Ca2Ag5Zn5 (Pmmm), neutral Ca vacancy (next to 10 Ag and 8 Zn), 24-atom cell; HSE; density of states within about 0.4 eV of the Fermi level: 0.357 states/eV per atom
tetragonal MgNiSi (I4/mmm, No. 139), neutral antisite silicon on the magnesium sublattice (SiMg), 30-atom host supercell; HSE; density of states within about 0.4 eV of the Fermi level: 0.299 states/eV per atom
hexagonal V5P3 (P6_3/mcm, No. 193); N12; density of states within about 0.4 eV of the Fermi level: 0.957 states/eV per atom
cubic Co7Si (Fm-3m, No. 225), silicon-site aluminum (AlSi), substitution level 1/4; GGA-PBEsol; density of states within about 0.4 eV of the Fermi level: 1.375 states/eV per atom; spin polarisation near the Fermi level: -41.46 %; net spin moment of the cell: 36.75 μB; largest spin moment on one atom: 1.504 μB
trigonal Mg6Sn2O (P-3m1, No. 164); vdW-DF-cx; density of states within about 0.4 eV of the Fermi level: 0.265 states/eV per atom
orthorhombic Mg5Sc6Al (Cmmm, No. 65), magnesium-site zinc (ZnMg) (next to 6 Mg and 8 Sc), substitution level 1/15; HSE; density of states within about 0.4 eV of the Fermi level: 0.689 states/eV per atom
tetragonal Pd6CuBi (P4/mmm, No. 123); SG4; density of states within about 0.4 eV of the Fermi level: 0.934 states/eV per atom
tetragonal Sr2NiAuN (P4/mmm, No. 123), neutral interstitial hydrogen (H_i), 30-atom host supercell; r2SCAN+SOC; density of states within about 0.4 eV of the Fermi level: 0.494 states/eV per atom
hexagonal Zr6MnSn2 (P-62m, No. 189), neutral antisite manganese on the tin sublattice (MnSn), 27-atom host supercell; LAK (remark: doubtful: the cells may be in different spin or electronic states, so their differences needn't come from the stated change); density of states within about 0.4 eV of the Fermi level: 0.886 states/eV per atom; spin polarisation near the Fermi level: 1.85 %; net spin moment of the cell: 8.305 μB
tetragonal Pt4GaSi (P4/mmm, No. 123); HSE; density of states within about 0.4 eV of the Fermi level: 0.136 states/eV per atom
hexagonal NbPtGe (P-6m2, No. 187); r²SCAN; density of states within about 0.4 eV of the Fermi level: 0.629 states/eV per atom
tetragonal La8SiSb5 (I-4, No. 82), neutral lanthanum-site vacancy (VLa) (9-fold site), 28-atom host supercell; r2SCAN+SOC; density of states within about 0.4 eV of the Fermi level: 0.789 states/eV per atom
orthorhombic Mg3Au2Zn2 (Cmmm, No. 65); HSE (remark: doubtful); density of states within about 0.4 eV of the Fermi level: 0.230 states/eV per atom
Ti3Bi (C2), neutral Bi-on-Ti antisite (14-fold site), 32-atom cell; HISS; density of states within about 0.4 eV of the Fermi level: 0.522 states/eV per atom
monoclinic WNi3Pt3Cu5 (Cm, No. 8); GGA-PBEsol (remark: doubtful: the average over energy may be far from the value at the Fermi level itself, and can even change the other way); density of states within about 0.4 eV of the Fermi level: 0.587 states/eV per atom
tetragonal Ti2Pt2Cu2InAl (P-4m2, No. 115), titanium-site niobium (NbTi) (14-fold site), substitution level 1/8; r2SCAN+SOC; density of states within about 0.4 eV of the Fermi level: 0.356 states/eV per atom
orthorhombic La2Ag4ZnAl3 (C222, No. 21), neutral lanthanum self-interstitial (La_i), 30-atom host supercell; r²SCAN; density of states within about 0.4 eV of the Fermi level: 0.542 states/eV per atom
Ca8Sb5Te (I-4), Sn substituting for Sb (site 1 of 2), 1 in 10; GGA-PBEsol (remark: doubtful: the average over energy may be far from the value at the Fermi level itself, and can even change the other way); density of states within about 0.4 eV of the Fermi level: 0.382 states/eV per atom
cubic Fe13Ge3 (Pm-3m, No. 221), germanium-site copper (CuGe), substitution level 1/6; GGA-PBEsol; density of states within about 0.4 eV of the Fermi level: 0.980 states/eV per atom; spin polarisation near the Fermi level: -7.67 %; net spin moment of the cell: 51.93 μB; largest spin moment on one atom: 2.436 μB
rhombohedral Zr2ZnGa3 (R-3m, No. 166), zirconium-site hafnium (HfZr), substitution level 1/8; M06-SX; density of states within about 0.4 eV of the Fermi level: 0.296 states/eV per atom
Fe3O4 (Amm2), Al substituting for Fe (site 1 of 2), 1 in 18; GGA-PBEsol (remark: doubtful: the cell isn't fully relaxed); density of states within about 0.4 eV of the Fermi level: 0.510 states/eV per atom; spin polarisation near the Fermi level: -7.79 %; net spin moment of the cell: 5.005 μB; largest spin moment on one atom: 3.525 μB
tetragonal V2Pd9Al (P4/mmm, No. 123), vanadium-site tantalum (Ta_V), substitution level 1/8; BEEF-vdW; density of states within about 0.4 eV of the Fermi level: 0.758 states/eV per atom; spin polarisation near the Fermi level: 54.54 %; net spin moment of the cell: 6.988 μB; largest spin moment on one atom: 1.190 μB
tetragonal TiV5W2 (I4/mmm, No. 139), titanium-site zirconium (Zr_Ti), substitution level 1/4; TM; density of states within about 0.4 eV of the Fermi level: 1.394 states/eV per atom
Mg2Rh4SnGe (P4/mmm), neutral C interstitial, 32-atom cell; GGA-PBEsol; density of states within about 0.4 eV of the Fermi level: 0.456 states/eV per atom
cubic Laves phase TaCo2, tantalum-site lanthanum (LaTa), substitution level 1/8; r²SCAN; density of states within about 0.4 eV of the Fermi level: 1.008 states/eV per atom; spin polarisation near the Fermi level: -3.99 %; net spin moment of the cell: 22.88 μB; largest spin moment on one atom: 1.535 μB
orthorhombic Zr2Ti3NbN6 (Pmm2, No. 25), neutral antisite titanium on the zirconium sublattice (TiZr) (site 2 of 2), 48-atom host supercell; GGA-PBEsol; density of states within about 0.4 eV of the Fermi level: 0.411 states/eV per atom
Mg2Rh (I4/mcm), Cd substituting for Mg, 1 in 16; optB88-vdW; density of states within about 0.4 eV of the Fermi level: 0.409 states/eV per atom
tetragonal Sr2MgIr4Ge3 (P-4m2, No. 115), neutral interstitial carbon (C_i), 30-atom host supercell; HSE; density of states within about 0.4 eV of the Fermi level: 0.307 states/eV per atom
monoclinic TaW4N5 (Cm, No. 8); HISS+SOC; density of states within about 0.4 eV of the Fermi level: 0.390 states/eV per atom
tetragonal Y5AgCu2 (I4/mcm, No. 140), neutral copper-site vacancy (VCu), 32-atom host supercell; GGA-PBEsol; density of states within about 0.4 eV of the Fermi level: 1.222 states/eV per atom
Cu5Al4 (I4/mmm), Pd substituting for Cu (next to 4 Al and 8 Cu), 1 in 15; BEEF-vdW; density of states within about 0.4 eV of the Fermi level: 0.265 states/eV per atom
hexagonal TiCrAs (P-62m, No. 189), neutral antisite chromium on the arsenic sublattice (CrAs) (next to 3 Cr and 6 Ti), 27-atom host supercell; r²SCAN; density of states within about 0.4 eV of the Fermi level: 0.549 states/eV per atom